First-principles data

- LiRuCuSi in F-43m: r2SCAN meta-GGA highest Γ-point phonon frequency without LO–TO splitting 481 cm-1, frequency of the lowest-lying optical mode 194 cm-1, root-mean-square vibrational frequency 306 cm-1
- H3HfTi in R3m, #160: r2SCAN meta-GGA highest Γ-point phonon frequency without LO–TO splitting 1366 cm-1, frequency of the lowest-lying optical mode 128 cm-1, in-phase vibration frequency of H and its periodic replicas 1207 cm-1
- InPS4 in I-4, #82: r2SCAN+rVV10 highest Γ-point phonon frequency without LO–TO splitting 550 cm-1, frequency of the most intense Raman mode in the 120–400 cm⁻¹ range 273 cm-1, scattering efficiency S of the strongest band at Raman shifts from 120 to 400 cm⁻¹ 2215.2 10⁻⁹ per cm and steradian, total Raman efficiency S_tot in the 120–400 cm⁻¹ window without LO lines 3592.8 10⁻⁹ per cm and steradian, peak area of the strongest Raman mode in the 120–400 cm⁻¹ region normalized to the area of the entire spectrum 47 %
- H6IrNa3 in P2_1/c, #14: r2SCAN meta-GGA highest Γ-point phonon frequency without LO–TO splitting 2191 cm-1, position of the strongest IR band 1812 cm-1, strength of the most intense infrared absorption line normalised to the summed strength of all lines 30 %, integrated molar absorption coefficient of the strongest IR line 2606 km/mol per formula unit, summed intensity of all IR-active modes per unit volume 82.05 km/mol per Å³
- Li3Ge in Fm-3m: r2SCAN meta-GGA highest Γ-point phonon frequency without LO–TO splitting 398 cm-1, frequency of the lowest-lying optical mode 222 cm-1, root-mean-square vibrational frequency 290 cm-1
- Na2Se2Sr in P-3m1, #164: r2SCAN+rVV10 highest Γ-point phonon frequency without LO–TO splitting 198 cm-1, absolute Raman efficiency of the dominant line at wavenumbers greater than 50 cm⁻¹ 33.4 10⁻⁹ per cm and steradian, differential Raman cross-section per unit volume summed over all non-LO lines above 50 cm⁻¹ 101.7 10⁻⁹ per cm and steradian, integrated intensity of the strongest Raman mode normalized to the total spectral area 33 %
- CuH2Ti2 in I4/mmm, #139: r2SCAN meta-GGA highest Γ-point phonon frequency without LO–TO splitting 1341 cm-1, frequency of the lowest-lying optical mode 155 cm-1, in-phase vibration frequency of H and its periodic replicas 1238 cm-1
- LiN in Pmmm, #47: r2SCAN meta-GGA highest Γ-point phonon frequency without LO–TO splitting 1558 cm-1, frequency of the lowest-lying optical mode 245 cm-1, root-mean-square vibrational frequency 577 cm-1
- Li2OsSi in P4/nmm, #129: r2SCAN meta-GGA highest Γ-point phonon frequency without LO–TO splitting 473 cm-1, frequency of the lowest-lying optical mode 94 cm-1, root-mean-square vibrational frequency 319 cm-1
- Bi2Br3Cl3 in P3, #143: r2SCAN+rVV10 highest Γ-point phonon frequency without LO–TO splitting 263 cm-1, frequency of the most intense Raman mode in the 120–400 cm⁻¹ range 183 cm-1, scattering efficiency S of the strongest band at Raman shifts from 120 to 400 cm⁻¹ 2109.4 10⁻⁹ per cm and steradian, total Raman efficiency S_tot in the 120–400 cm⁻¹ window without LO lines 4474.8 10⁻⁹ per cm and steradian, peak area of the strongest Raman mode in the 120–400 cm⁻¹ region normalized to the area of the entire spectrum 37 %
- H2Mo in P6_3mc, #186: r2SCAN meta-GGA highest Γ-point phonon frequency without LO–TO splitting 1501 cm-1, frequency of the lowest-lying optical mode 181 cm-1, in-phase vibration frequency of H and its periodic replicas 1193 cm-1
- BeNa2Sb in R-3m, #166: r2SCAN meta-GGA highest Γ-point phonon frequency without LO–TO splitting 838 cm-1, Raman shift of the most intense peak 838 cm-1, absolute Raman efficiency of the dominant line at wavenumbers greater than 50 cm⁻¹ 2633.8 10⁻⁹ per cm and steradian, differential Raman cross-section per unit volume summed over all non-LO lines above 50 cm⁻¹ 7004.3 10⁻⁹ per cm and steradian, Raman peak area ratio A_strongest/A_total for non-LO modes above 50 cm⁻¹ 38 %